4H-silicon carbide (P6$_3$mc), Mo on the C site, 4H polytype, hexagonal (h) C site, charge +2, Mo relaxed off the site, like an interstitial beside a vacancy, no free-carrier scattering, 1e20 defects/cm³ by HSE06 (partly with r2SCAN force constants) + T-matrix and Boltzmann transport (remark: the same calculation in r2SCAN missed its lab check on dopants that give free carriers; from a small supercell, whose images affect the defect strongly) → ⟨τ$_{ph}$-def⁻¹⟩ at 2 THz (mass difference only) 0.78 ns⁻¹, ⟨τ$_{ph}$-def⁻¹⟩ at 3 THz (mass difference only) 5.5 ns⁻¹, ⟨τ$_{ph}$-def⁻¹⟩ at 4 THz (mass difference only) 31 ns⁻¹, ⟨τ$_{ph}$-def⁻¹⟩ at 6 THz (mass difference only) 360 ns⁻¹, ⟨τ$_{ph}$-def⁻¹⟩ at 8 THz (mass difference only) 92 ns⁻¹, ⟨τ$_{ph}$-def⁻¹⟩ at 12 THz (mass difference only) 70 ns⁻¹
amorphous InGaZnO$_4$ with a low mass density of 5.53 g cm⁻³, Ga atom (bonded to 4 O; to 5 O without the defect; 3.59 Å from the defect) at interstitial H (charge -1; as H on metal; nearest metals In at 1.9 Å, In at 2.3 Å, Ga at 3.2 Å, In at 3.2 Å and In at 3.3 Å) by DFT-r2SCAN (remark: not checked against measurements; a learned potential made the glass; usually not the lowest form at this charge; without the cell's charged background, about 0.2 eV higher per unit of positive charge; with the core hole its sign may differ) → Ga 1s BE shift (initial state only) vs. mean Ga BE of the defect-free film -0.17 eV, defect-induced initial-state shift in the Ga 1s binding energy of the same atom -0.22 eV
initially clean W(110) after adsorption of 4.7 Cl atoms per nm², 0.85 nm² cell by RPBE//r2SCAN+rVV10 (remark: r2SCAN+rVV10 missed its lab check on level shifts) → work function Φ 4.19 eV, shift in work function (ΔΦ) caused by the surface modification -0.45 eV
the gas-phase ion-pair formation e⁻ + SeOF3 → SeF3⁺ + O⁻ + e⁻ by CCSD(T)//ωB97X-D3(BJ) (remark: not checked against measurements) → thermochemical reaction threshold ΔE(0 K) 9.95 eV
hexagonal aluminum nitride (P6$_3$mc), wurtzite structure, in uniaxial strain normal to (10-10), lateral lattice held by DFT-PBEsol → true stress in tension at 1.2% strain 4.48 GPa, true stress in tension at 3% strain 10.9 GPa, true stress in tension at 6% strain 20.7 GPa, true stress in tension at 9% strain 29.4 GPa, true stress in tension at 12% strain 36.6 GPa, true stress in tension at 15% strain 42.1 GPa
a free-standing (10-10) film of 6 cation layers cut from wurtzite (P63mc) GaN, 2×1 cell, with 3 H2O taken up on each face per 33 Å² cell by r2SCAN+rVV10 (remark: not checked against measurements; some molecules are loosely bound and turn easily; sensitive to the arrangement of H; the k-mesh can miss a band edge) → electron affinity E$_{vac}$ − E$_C$ (bulk E$_C$, avg. of both faces) 4.05 eV
polar orthorhombic (Pca21) HfO2 with La on 3.12% of the cation sites and F on 1.56% of the anion sites, stress-free, one quasi-random Hf31LaO63F cell, single domain, axis 1 the long one and 3 along the polarization as counted from fluorite by DFT-HSE06 (remark: not checked against measurements) → e33 -1.33 C/m², e31 -1.87 C/m², e32 -1.36 C/m², e15 -0.30 C/m², e24 0.53 C/m²
an O vacancy near the interface of GeO2 on Ge(001), 2.1 Å into the amorphous GeO2 from interface 1, total charge 0, reaction: Ge-Ge + H2 → Ge-H + H-Ge by RPBE + transition-state theory with a kT/h prefactor (remark: one path at one site in one model; may include a change elsewhere in the stack; not checked against measurements) → lg(k$_f$/s⁻¹), ZPE-corrected, at 125 °C -17.6, lg(k$_f$/s⁻¹), ZPE-corrected, at 400 °C -4.9, base-10 logarithm of the reverse rate constant (s⁻¹) including zero-point energy at 125 °C -10.2, base-10 logarithm of the reverse rate constant (s⁻¹) including zero-point energy at 400 °C -0.5
rhombohedral barium titanate, Al on the Ti site, in the growth that favours it most, with chemical potentials relative to the elements of -7.01 eV for Al and -8.9 eV for Ti by r2SCAN with HSE06 band edges + a polaron self-interaction correction (remark: not checked against measurements) → formation energy at the VBM for charge state 0 1.75 eV
cubic dysprosium oxide (Ia$\bar{3}$), P on the O site by DD-RSH-CAM → shortest P–O bond length, q = +5 1.56 Å, distance of the P atom from the lattice site, charge +5 2.38 Å, shortest P–O bond length, q = +1 1.73 Å, distance of the P atom from the lattice site, charge +1 1.47 Å, shortest P–Dy bond length, q = -1 2.50 Å, distance of the P atom from the lattice site, charge -1 0.63 Å
non-crystalline Al$_2$O$_3$ with 7.2 surface OH groups per square nanometer, reaction O-H* + Ru(tmm)(CO)3 → O-Ru(CO)3(tmm·H)* (Ru(tmm)(CO)3 = tricarbonyl(trimethylenemethane)ruthenium) at a full inhibitor layer of acetylacetone (enol) (bound by Hacac + OH* → C5H7O2* + H2O; 3.6 per nm²), 1.11 nm² cell by HSE06-D3(BJ)//r2SCAN+rVV10 (remark: not checked against measurements; a surface atom is drawn up, over an unknown barrier; one patch of a glass that a learned potential made; the slab has a lower form) → ΔE, separated reactants → adsorbed products 1.90 eV
baddeleyite (zirconia), Re on the Zr site, net spin 3 μB at charge 0 and 2 μB at charge -1 by DFT-r2SCAN → ΔQ (0/-1) 1.29 amu^½ Å, largest shift in atomic position between the relaxed 0 and -1 charge states 0.14 Å
2L MoSe$_2$ (R-type, AbA BcB → AbA CaC sliding), at -2% biaxial strain, sites lettered from the bottom, anions in capitals by DFT (LDA) (remark: not checked against measurements) → cell parameter a (kept at the isolated-layer value, including the applied strain) 3.179 Å, change in electrostatic potential difference across the slab (vacuum above minus vacuum below) 117.9 mV, out-of-plane 2D switchable polarisation (magnitude of ΔP$_z$/2) 0.522 pC/m, barrier height along the sliding path 18.10 meV per unit cell, energy barrier per unit area for interlayer sliding 2.067 meV/Å^2, ideal interlayer shear strength 576 MPa
gas-phase dissociative electron attachment e⁻ + Mg(OEt) → Mg + OEt⁻ by ωB97M-V//ωB97X-D3(BJ) (remark: not checked against measurements) → thermochemical reaction threshold ΔE(0 K) 0.65 eV
AlH2(iPr-amd) adsorbed on Al/Ni-terminated NiAl(110), iPr-amd: N,N'-diisopropylacetamidinate by optB88-vdW//rev-vdW-DF2 (remark: the same calculation in rev-vdW-DF2 missed its lab check) → adsorption energy E$_{ads}$ (negative = bound) -2.25 eV, reaction energy to form it from solid aluminum and gaseous CH$_4$, NH$_3$ and H$_2$ 3.69 eV
initially clean Ag(100) after adsorption of 18.1 Br atoms per nm², 1.33 nm² cell by r2SCAN+rVV10 (remark: a rebuilt layer, which a real surface needn't reach; from a provisional projection) → mean ICOHP of the intact Ag–Ag back bonds before modification, for surface Ag bonded to 2 Br of the added atoms -0.61 eV, mean ICOHP per intact Ag–Ag back bond in the modified surface, surface Ag carrying 2 added Br -0.59 eV
gas-phase complex formed between MoOCl$_4$ and cyclic OSiH$_2$OSiH$_2$OSiH$_2$ before they react to yield MoO(OSiH$_2$OSiH$_2$OSiH$_2$Cl)Cl$_3$, singlet; second reactant: a molecular model of a siloxane ring of three Si; surface modeled: silica by ωB97M-V//ωB97X-D3(BJ) (remark: not checked against measurements) → 298 K enthalpy referenced to the isolated reactants -40.5 kJ mol⁻¹
neutral S atom interacting with a neutral Hf atom in vacuum, lowest electronic state found, head-on collision, by centre-of-mass energy by scalar-relativistic ωB97M-V (remark: not checked against measurements; lacks spin-orbit coupling, which matters here) → turning-point distance for a collision energy of 1 eV 1.660 Å, turning-point distance for a collision energy of 3 eV 1.615 Å, turning-point distance for a collision energy of 10 eV 1.498 Å, turning-point distance for a collision energy of 30 eV 1.315 Å, turning-point distance for a collision energy of 100 eV 1.046 Å, turning-point distance for a collision energy of 300 eV 0.810 Å
clean Cu(111) surface, reaction Hf(OtBu)4 → Hf(OtBu)3* + OtBu* (Hf(OtBu)4 = tetrakis(tert-butoxo)hafnium) at a full inhibitor layer of butanethiol (bound by BuSH → C4H9S* + ½ H2; 6.1 per nm²), 1.48 nm² cell by r2SCAN+rVV10 (remark: a surface atom is drawn up, over an unknown barrier; an inhibitor lifts off the surface, over an unknown barrier; an unconfirmed saddle; includes a rearrangement of the surface; the inhibitors move aside, over an unknown barrier) → Bader charge on the reacting Cu atom in the transition state 0.48 e, Bader charge on the reacting Hf atom in the transition state 2.51 e, Bader charge on the reacting O atom in the transition state -1.16 e
anatase-phase TiO$_2$ in which 1 Sc and 1 V replace Ti atoms in a cell of 16 formula units, lowest arrangement found, stress-free, space group P1, the ideal anatase cell's axes a ≤ b, single domain at 0 K and fixed strain by DFT (LDA) (remark: the same calculation in r2SCAN+rVV10 missed its lab check; the cell is polar, so this may be a frozen ferroelectric's response) → mean static dielectric constant ε$_0$ 43.7, ε$_a$(0) 54.4, static dielectric tensor component ε$_{bb}$ 48.0, static relative permittivity along the c axis 28.6
clean TiN(100) surface, surface Ti atom (bonded to 5 N, and to Cl of the adsorbate; 0.1 Å below the adsorbate-free surface's top heavy atom; one of 3 alike) beside the adsorbed product of the step HfCl4 → HfCl3* + Cl*, coverage 0.86 per nm² by r2SCAN ΔSCF on r2SCAN+rVV10 geometries (remark: its lab check passed, but had no case like this; the program warned about the relaxation's electronic state; its calibration, in a metal, may not carry over; the product may have lower forms) → Ti 2p3/2 XPS peak position on a Fermi-referenced binding-energy scale calibrated with one measured line 454.74 eV
neutral Na atom interacting with a neutral Cu atom in vacuum, lowest electronic state found, positive if the Cu end is positive by scalar-relativistic r2SCAN → dipole moment at R = 0.45 Å 1.49 D, dipole moment at R = 0.5 Å 1.84 D, dipole moment at R = 0.6 Å 1.52 D, dipole moment at R = 0.7 Å -1.08 D, dipole moment at R = 0.8 Å -0.97 D, dipole moment at R = 0.9 Å -0.09 D
fluorine substituting for oxygen in amorphous indium gallium oxide with In:Ga = 1:5, at an O site originally bonded to Ga at 1.82 Å, Ga at 1.85 Å, In at 2.13 Å by DFT-r2SCAN (remark: a learned potential made the glass; not checked against measurements; one site in one model) → reaction energy for filling the oxygen vacancy with ½F$_2$ (charge state 0 → +1, Fermi level at the CBM, negative if favorable) -4.29 eV, reaction energy for filling the oxygen vacancy with ½F$_2$ (charge state +2 → +1, Fermi level at the CBM, negative if favorable) -5.78 eV
amorphous gallium zinc oxide with an atomic Ga:Zn ratio of 5:1, O vacancy holding one H (charge 0; as H on metal; the missing O was bonded to 2 Ga and 1 Zn; nearest metals Ga at 1.6 Å, Ga at 1.8 Å, Zn at 2.2 Å, Ga at 2.9 Å and Ga at 3.1 Å) by LAK on r2SCAN geometries (remark: not checked against measurements; a learned potential made the glass; it may ionize in a larger cell; this form is never the stable one in HSE06) → second-moment width √M$_2$ of the full In, Ga and H ESR hyperfine envelope 128.0 mT, rms width of the whole ESR spectrum from In, Ga and H hyperfine coupling with the dominant nucleus omitted 11.7 mT, spin delocalization (participation ratio, fraction of the ~170-atom cell) 0.028